When C2H4O [P21/c] is calculated with r²SCAN+rVV10, the conduction-band density-of-states effective mass is 0.85 m0, the conduction-band effective DOS at 300 K is 2e+19 cm^-3, the energy of the next conduction band above the lowest one is 0.88 eV, the effective hole mass is 4.9 m0, the effective hole mass for density of states calculations is 7.7 m0 and the valence band effective density of states Nv at 300 K is 5.3e+20 cm^-3.
When TlPu2O6 [P-31m] is calculated with r²SCAN, the conduction-band density-of-states effective mass is 1.3 m0, the conduction-band effective DOS at 300 K is 3.5e+19 cm^-3, the ΔE to next CB (same spin) is 0.82 eV, the ΔE from CBM to opposite-spin CBM is 0.39 eV, the effective hole mass is 5.2 m0 and the effective hole mass for density of states calculations is 7.8 m0.
When ordered Cs0.5Li0.5AgBr2 [I222] is calculated with r²SCAN+rVV10, the conduction-band density-of-states effective mass is 0.49 m0, the conduction-band effective DOS at 300 K is 8.6e+18 cm^-3, the energy of the next conduction band above the lowest one is 1.94 eV, the effective hole mass is 0.79 m0, the effective hole mass for density of states calculations is 0.78 m0 and the valence band effective density of states Nv at 300 K is 1.7e+19 cm^-3.
When Rb3Pb2NiF9 [P-3m1] is calculated with r²SCAN+U, the conduction-band density-of-states effective mass is 2.3 m0, the conduction-band effective DOS at 300 K is 9e+19 cm^-3, the ΔE to next CB (same spin) is 0.00 eV, the effective hole mass is 0.88 m0, the effective hole mass for density of states calculations is 0.87 m0 and the valence band effective density of states Nv at 300 K is 2e+19 cm^-3.
When Rb3SmEr2S6 [C2/m] is calculated with r²SCAN+rVV10, the conduction-band density-of-states effective mass is 1.3 m0, the conduction-band effective DOS at 300 K is 3.8e+19 cm^-3, the energy of the next conduction band above the lowest one is 0.48 eV, the effective hole mass is 0.90 m0, the effective hole mass for density of states calculations is 1.7 m0 and the valence band effective density of states Nv at 300 K is 5.8e+19 cm^-3.
When LiAuBr2 [R-3m] is calculated with r²SCAN+rVV10, the conduction-band density-of-states effective mass is 0.70 m0, the conduction-band effective DOS at 300 K is 1.5e+19 cm^-3, the energy of the next conduction band above the lowest one is 3.35 eV, the effective hole mass is 1.5 m0, the effective hole mass for density of states calculations is 5.4 m0 and the valence band effective density of states Nv at 300 K is 3.2e+20 cm^-3.
We ran r²SCAN+rVV10 on NbP2NCl12 [C2/c] and found that its conduction-band density-of-states effective mass is 8.1 m0, its conduction-band effective DOS at 300 K is 5.8e+20 cm^-3, its energy of the next conduction band above the lowest one is 0.00 eV, its effective hole mass is 14 m0, its effective hole mass for density of states calculations is 13 m0 and its valence band effective density of states Nv at 300 K is 1.2e+21 cm^-3.
When ordered Hg0.5Cd0.5Se [P-4m2] is calculated with r²SCAN+rVV10, the conduction-band density-of-states effective mass is 0.023 m0, the conduction-band effective DOS at 300 K is 8.6e+16 cm^-3, the energy of the next conduction band above the lowest one is 3.12 eV, the effective hole mass is 0.70 m0, the effective hole mass for density of states calculations is 1.6 m0 and the valence band effective density of states Nv at 300 K is 5.1e+19 cm^-3.
We ran r²SCAN on KAgPdF6 [P312] and found that its conduction-band density-of-states effective mass is 13 m0, its conduction-band effective DOS at 300 K is 1.2e+21 cm^-3, its energy of the next conduction band above the lowest one is 0.05 eV, its effective hole mass for density of states calculations is 47 m0, its valence band effective density of states Nv at 300 K is 8.1e+21 cm^-3 and its energy separation between the two highest valence bands is 0.00 eV.
When buetschliite (K2Ca(CO3)2) is calculated with r²SCAN, the conduction-band density-of-states effective mass is 0.85 m0, the conduction-band effective DOS at 300 K is 2e+19 cm^-3, the energy of the next conduction band above the lowest one is 0.18 eV, the effective hole mass is 2.5 m0, the effective hole mass for density of states calculations is 3.2 m0 and the valence band effective density of states Nv at 300 K is 1.5e+20 cm^-3.
We ran r²SCAN on Rb2KScH6 [Fm-3m] and found that its conduction-band density-of-states effective mass is 1.7 m0, its conduction-band effective DOS at 300 K is 5.8e+19 cm^-3, its energy of the next conduction band above the lowest one is 0.64 eV, its effective hole mass is 2.6 m0, its effective hole mass for density of states calculations is 9.7 m0 and its valence band effective density of states Nv at 300 K is 7.6e+20 cm^-3.
When DyCoH6 [R-3m] is calculated with r²SCAN, the conduction-band density-of-states effective mass is 2.3 m0, the conduction-band effective DOS at 300 K is 8.7e+19 cm^-3, the energy of the next conduction band above the lowest one is 2.74 eV, the effective hole mass is 0.50 m0, the effective hole mass for density of states calculations is 0.88 m0 and the valence band effective density of states Nv at 300 K is 2.1e+19 cm^-3.
We ran r²SCAN+rVV10 on Pu2OBr3 [C2/m] and found that its conduction-band density-of-states effective mass is 21 m0, its conduction-band effective DOS at 300 K is 2.3e+21 cm^-3, its ΔE to next CB (same spin) is 0.00 eV, its effective hole mass is 9.8 m0, its effective hole mass for density of states calculations is 15 m0 and its valence band effective density of states Nv at 300 K is 1.4e+21 cm^-3.
When Cs2Ga3(As3O10)(AsO4)2 [C2/c] is calculated with r²SCAN, the conduction-band density-of-states effective mass is 0.47 m0, the conduction-band effective DOS at 300 K is 8.2e+18 cm^-3, the energy of the next conduction band above the lowest one is 0.98 eV, the effective hole mass is 15 m0, the effective hole mass for density of states calculations is 12 m0 and the valence band effective density of states Nv at 300 K is 1e+21 cm^-3.
We ran r²SCAN on PbBiPuO6 [P-31c] and found that its conduction-band density-of-states effective mass is 16 m0, its conduction-band effective DOS at 300 K is 1.6e+21 cm^-3, its ΔE to next CB (same spin) is 0.00 eV, its effective hole mass is 2.8 m0, its effective hole mass for density of states calculations is 4.4 m0 and its valence band effective density of states Nv at 300 K is 2.3e+20 cm^-3.
When Cs2Ce2HfS6 [C2/m] is calculated with r²SCAN+rVV10, the conduction-band density-of-states effective mass is 0.68 m0, the conduction-band effective DOS at 300 K is 1.4e+19 cm^-3, the ΔE to next CB (same spin) is 0.24 eV, the ΔE from CBM to opposite-spin CBM is 0.12 eV, the effective hole mass is 46 m0 and the effective hole mass for density of states calculations is 12 m0.
When KLiBe2As2 [P-3m1] is calculated with r²SCAN, the conduction-band density-of-states effective mass is 2.4 m0, the conduction-band effective DOS at 300 K is 9.4e+19 cm^-3, the energy of the next conduction band above the lowest one is 0.70 eV, the effective hole mass is 0.53 m0, the effective hole mass for density of states calculations is 1.5 m0 and the valence band effective density of states Nv at 300 K is 4.4e+19 cm^-3.
We ran r²SCAN+U on Sr3Ti2MoO9 [C2/m] and found that its conduction-band density-of-states effective mass is 1.4 m0, its conduction-band effective DOS at 300 K is 4.1e+19 cm^-3, its ΔE to next CB (same spin) is 0.46 eV, its effective hole mass is 2.3 m0, its effective hole mass for density of states calculations is 4.3 m0 and its valence band effective density of states Nv at 300 K is 2.2e+20 cm^-3.
When CaSn3Se4 [Pm] is calculated with r²SCAN+rVV10, the conduction-band density-of-states effective mass is 0.33 m0, the conduction-band effective DOS at 300 K is 4.7e+18 cm^-3, the energy of the next conduction band above the lowest one is 0.41 eV, the effective hole mass is 0.18 m0, the effective hole mass for density of states calculations is 0.30 m0 and the valence band effective density of states Nv at 300 K is 4.1e+18 cm^-3.
When BeSnCl4 [Pmn2_1] is calculated with r²SCAN+rVV10, the conduction-band density-of-states effective mass is 4.4 m0, the conduction-band effective DOS at 300 K is 2.3e+20 cm^-3, the energy of the next conduction band above the lowest one is 0.00 eV, the effective hole mass is 1.0 m0, the effective hole mass for density of states calculations is 1.7 m0 and the valence band effective density of states Nv at 300 K is 5.7e+19 cm^-3.
We ran r²SCAN on Rb2NpO2F4 [C2/m] and found that its conduction-band density-of-states effective mass is 17 m0, its conduction-band effective DOS at 300 K is 1.7e+21 cm^-3, its ΔE to next CB (same spin) is 0.08 eV, its ΔE from CBM to opposite-spin CBM is 0.22 eV, its effective hole mass for density of states calculations is 26 m0 and its valence band effective density of states Nv at 300 K is 3.4e+21 cm^-3.
We ran r²SCAN on Na2Pd(NO3)4 [P2_1/c] and found that its conduction-band density-of-states effective mass is 23 m0, its conduction-band effective DOS at 300 K is 2.7e+21 cm^-3, its energy of the next conduction band above the lowest one is 0.00 eV, its effective hole mass for density of states calculations is 33 m0, its valence band effective density of states Nv at 300 K is 4.7e+21 cm^-3 and its energy separation between the two highest valence bands is 0.00 eV.
We ran r²SCAN+U on MgCo2F6 [R3] and found that its conduction-band density-of-states effective mass is 42 m0, its conduction-band effective DOS at 300 K is 6.9e+21 cm^-3, its ΔE to next CB (same spin) is 0.46 eV, its effective hole mass is 47 m0, its effective hole mass for density of states calculations is 29 m0 and its valence band effective density of states Nv at 300 K is 3.9e+21 cm^-3.
When TlNdP4O12 [P2_1/c] is calculated with r²SCAN, the conduction-band density-of-states effective mass is 3.6 m0, the conduction-band effective DOS at 300 K is 1.7e+20 cm^-3, the energy of the next conduction band above the lowest one is 0.00 eV, the effective hole mass is 11 m0, the effective hole mass for density of states calculations is 11 m0 and the valence band effective density of states Nv at 300 K is 9.5e+20 cm^-3.
When Li2BeSiS4 [I-4] is calculated with r²SCAN, the conduction-band density-of-states effective mass is 0.43 m0, the conduction-band effective DOS at 300 K is 7.2e+18 cm^-3, the energy of the next conduction band above the lowest one is 1.33 eV, the effective hole mass is 1.4 m0, the effective hole mass for density of states calculations is 1.5 m0 and the valence band effective density of states Nv at 300 K is 4.8e+19 cm^-3.
We ran r²SCAN+U on RbU3O9 [Cmmm] and found that its conduction-band density-of-states effective mass is 16 m0, its conduction-band effective DOS at 300 K is 1.6e+21 cm^-3, its ΔE to next CB (same spin) is 0.00 eV, its effective hole mass for density of states calculations is 29 m0, its valence band effective density of states Nv at 300 K is 3.9e+21 cm^-3 and its ΔE to next VB (same spin) is 0.79 eV.
We ran r²SCAN+rVV10 on Na2BaNpCl8 [P2/m] and found that its conduction-band density-of-states effective mass is 9.3 m0, its conduction-band effective DOS at 300 K is 7.1e+20 cm^-3, its ΔE to next CB (same spin) is 0.00 eV, its ΔE from CBM to opposite-spin CBM is 0.55 eV, its effective hole mass is 1.5 m0 and its effective hole mass for density of states calculations is 3.7 m0.
We ran r²SCAN+rVV10 on (C4N2S6F4)(AsF6)2 [P-1] and found that its conduction-band density-of-states effective mass is 6.8 m0, its conduction-band effective DOS at 300 K is 4.4e+20 cm^-3, its energy of the next conduction band above the lowest one is 1.50 eV, its effective hole mass is 9.1 m0, its effective hole mass for density of states calculations is 9.7 m0 and its valence band effective density of states Nv at 300 K is 7.6e+20 cm^-3.
When CsRbSiTeSe2 [C2/m] is calculated with r²SCAN+rVV10, the conduction-band density-of-states effective mass is 1.0 m0, the conduction-band effective DOS at 300 K is 2.7e+19 cm^-3, the energy of the next conduction band above the lowest one is 0.73 eV, the effective hole mass is 1.4 m0, the effective hole mass for density of states calculations is 1.4 m0 and the valence band effective density of states Nv at 300 K is 4e+19 cm^-3.
When La3FeSiS7 [P6_3] is calculated with r²SCAN, the conduction-band density-of-states effective mass is 1.4 m0, the conduction-band effective DOS at 300 K is 4.2e+19 cm^-3, the ΔE to next CB (same spin) is 0.48 eV, the effective hole mass is 6.8 m0, the effective hole mass for density of states calculations is 10 m0 and the valence band effective density of states Nv at 300 K is 8.4e+20 cm^-3.
When TlV3O6(SeO3)2 [P6_3] is calculated with r²SCAN+rVV10, the conduction-band density-of-states effective mass is 16 m0, the conduction-band effective DOS at 300 K is 1.7e+21 cm^-3, the energy of the next conduction band above the lowest one is 0.00 eV, the effective hole mass is 3.8 m0, the effective hole mass for density of states calculations is 12 m0 and the valence band effective density of states Nv at 300 K is 1e+21 cm^-3.
When Rb2CrF8 [C2/m] is calculated with r²SCAN, the conduction-band density-of-states effective mass is 19 m0, the conduction-band effective DOS at 300 K is 2.1e+21 cm^-3, the ΔE to next CB (same spin) is 0.00 eV, the effective hole mass is 31 m0, the effective hole mass for density of states calculations is 15 m0 and the valence band effective density of states Nv at 300 K is 1.4e+21 cm^-3.